* RbAg3Se2 (P-3m1): LDA theoretical largest gap near EF 1.662 eV, theoretical HOMO-LUMO gap 1.662 eV
* TiSnS3Se, neutral S vacancy (V_S) (site 4 of 6) in a sheet, 36 atoms per supercell: HSE06 theoretical largest gap near EF 1.114 eV, theoretical HOMO-LUMO gap 1.114 eV, M_tot per cell 2 μ_B, maximum atom-resolved spin moment 0.551 μ_B
* CsZn4P2As (P4/mmm), neutral P vacancy (V_P), 32 atoms per supercell: r2SCAN (remark: doubtful) theoretical largest gap near EF 0.359 eV
* InAlSe3 (Cmc2_1), neutral antisite In on the Al sublattice (In_Al), 30 atoms per supercell: GW (G₀W₀@r2SCAN) theoretical largest gap near EF 1.974 eV, theoretical HOMO-LUMO gap 1.974 eV